DFT results

With rev-vdW-DF2, we obtain for Rb3BO3 in P-62m a D_calc of 1.36 g/cc. Calculations on Mn3Pt5Sb5Ti2 in Imm2 with DFT (r2SCAN) yield a D_calc of 10.16 g/cc, a ΔE vs. competing phases of -3 meV per atom, an energy of cohesion of 4.75 eV per atom and a N(EF) of 0.21 per eV per atom. Calculations on Mn3PtZn in P2_12_12_1 with DFT (r2SCAN) yield a ΔHf of -0.36 eV per atom. With the RPA on formation and cohesion (on PBEsol's orbitals), we obtain for orthorhombic barium germanate an E_f (RPA) of -2.50 eV per atom and an atomisation energy per atom within the random phase approximation (RPA) of 5.03 eV per atom. With hybrid DFT (HSE06), we obtain for zircon-type ScAsO4 in I41/amd a net magnetic moment μ of 0.00 Bohr magnetons per atom. With r2SCAN+U, we obtain for Ba2NiNbO6 in Fm-3m (remark: the magnetic order is undecided) a maximum local magnetic moment of 1.38 Bohr magnetons, a magnetization of 0.09 T, a magnitude of the spin polarization at the Fermi level of 100 % and a ferromagnetic stabilization energy relative to the lowest competing magnetic order of 0.0 meV per magnetic atom. Calculations on Li2BeGeO4 in Pc with r2SCANh yield a ΔHf of -2.39 eV per atom. Calculations on BaFeNO in Cmce with DFT (r2SCAN) yield a cell volume per atom of 16.3 A^3/atom. With DFT (r2SCAN), we obtain for CrO6SbSr2 in C2/m a ΔHf of -2.56 eV per atom. Calculations on As4CdZn in F222 with DFT (r2SCAN) yield a net magnetic moment μ of 0.00 Bohr magnetons per atom. Calculations on elpasolite Cs2I6LaLi with DFT (PBE) yield a net magnetic moment μ of 0.00 Bohr magnetons per atom. Calculations on Rb2Y2FeO5 in P1 with r2SCAN+U yield a D_calc of 4.98 g/cc and a ΔE vs. competing phases of 63 meV per atom. With DFT (r2SCAN), we obtain for SiAs2O5 in I-4 a D_calc of 1.71 g/cc and a ΔE vs. competing phases of 72 meV per atom. With DFT (r2SCAN), we obtain for Dy2S2Se in P-3m1 a ΔHf of -2.27 eV per atom. Calculations on Li2O7Pd3 in P3 with DFT (r2SCAN) yield a r2SCAN electronic dielectric constant of 6.61. With DFT (r2SCAN), we obtain for Ni2Pd3Sr in P6/mmm a ΔHf of -0.23 eV per atom. With DFT (r2SCAN), we obtain for MnAgAu in Pnma a maximum local magnetic moment of 4.14 Bohr magnetons, a magnetization of 0.98 T, a magnitude of the spin polarization at the Fermi level of 19 % and a ferromagnetic stabilization energy relative to the lowest competing magnetic order of 29 meV per magnetic atom. Calculations on AuCuGd2Ge2 in Pmn2_1 with DFT (r2SCAN) yield a ΔHf of -0.79 eV per atom. Calculations on Cr2O6Sb in P2_1 with r2SCAN+U yield a cell volume per atom of 10.3 A^3/atom. With DFT (r2SCAN), we obtain for AgCa2LaSe4 in I4/mmm a cell volume per atom of 26.6 A^3/atom. Calculations on EuTiN2 in R-3m with DFT (r2SCAN) yield a cell volume per atom of 12.2 A^3/atom. With r2SCAN+rVV10, we obtain for BrCl2CrNa in Cc a ΔHf of -1.55 eV per atom. Calculations on Mn5O24Si8Zr in C222 with r2SCAN+U+rVV10 (remark: the magnetic order is undecided) yield a net magnetic moment μ of 0.00 Bohr magnetons per atom. Calculations on BeK2O4Ti in C222_1 with DFT (r2SCAN) yield a net magnetic moment μ of 0.00 Bohr magnetons per atom.